Calculated properties

GaBNP [P3m1]
functional: PBE
ΔH_f: -0.39 eV atom⁻¹

WSnSi [Cmcm]
functional: MACE-MPA-0 (machine-learned potential)
ΔH_f: 0.27 eV atom⁻¹

Sr2HfSnO6 [P4/mmm], initialized in the P4mm phase
functional: PBE
remark: doubtful: it includes the strain energy of another functional's geometry
ΔH_f: -2.74 eV atom⁻¹

Ga2Al2Sb3As [Pm]
functional: LDA
remark: doubtful: it includes the strain energy of another functional's geometry
ΔH_f: -0.17 eV atom⁻¹

Cr2AlSbSe6 [R3]
functional: rSCAN
remark: doubtful: it includes the strain energy of another functional's geometry
ΔH_f: -0.68 eV atom⁻¹

TaW2MoN4 [P-3m1]
functional: r2SCAN
ΔH_f: -0.53 eV atom⁻¹

MgZr11Si8 [P4/m]
functional: PBE
ΔH_f: -0.85 eV atom⁻¹

Pb2SeTe [P-4m2]
functional: PET-OMat-S (machine-learned potential)
ΔH_f: -0.32 eV atom⁻¹

In2GaSb3 [I-4m2]
functional: PBE
ΔH_f: -0.12 eV atom⁻¹

Rb2ScAgCl6 [P4/mmm]
functional: PBEsol
ΔH_f: -1.78 eV atom⁻¹

MgCu2S2 [P-4m2]
functional: LDA
ΔH_f: -0.66 eV atom⁻¹

cubic zinc telluride
functional: PBE
ΔH_f: -0.47 eV atom⁻¹
experimental value: formation enthalpy = -119.2 kJ/mol (zincblende, 298 K)

AgNi4In [P-6m2]
functional: PBEsol
ΔH_f: 0.15 eV atom⁻¹

VSSe, 2D sheet
functional: PBE
ΔH_f: -0.80 eV atom⁻¹

NbCoB [P-62m]
functional: PET-OMat-S (machine-learned potential)
ΔH_f: -0.52 eV atom⁻¹

ordered SnSe0.25Te1.75 [Pm]
functional: PBE+D3(BJ)
ΔH_f: -0.16 eV atom⁻¹

Mn3Ni2AgP3 [Amm2]
functional: PBEsol
ΔH_f: -0.32 eV atom⁻¹

Cd3ZnSe2Te2 [P3m1]
functional: PBE+D3(BJ)
remark: doubtful: it includes the strain energy of another functional's geometry
ΔH_f: -0.43 eV atom⁻¹

Nb5O12 [C2]
functional: MACE-MPA-0 (machine-learned potential)
remark: doubtful: it relaxed to a cell whose proportions differ from the given one's by over 8%
ΔH_f: -2.63 eV atom⁻¹

Sn2W2S7Se [Pm]
functional: SevenNet-l3i5 (machine-learned potential)
remark: doubtful: it includes the strain energy of another functional's geometry
ΔH_f: -0.25 eV atom⁻¹

Ta2V2CN3 [P3m1]
functional: PBE
ΔH_f: -0.88 eV atom⁻¹

KAgH2O2 [Pm]
functional: MACE-MPA-0 (machine-learned potential)
ΔH_f: -1.02 eV atom⁻¹

IrCoNi2Al4 [Pmmm]
functional: PET-OMat-S (machine-learned potential)
ΔH_f: -0.70 eV atom⁻¹

TaWRu2 [Pmmm]
functional: PBE
ΔH_f: -0.05 eV atom⁻¹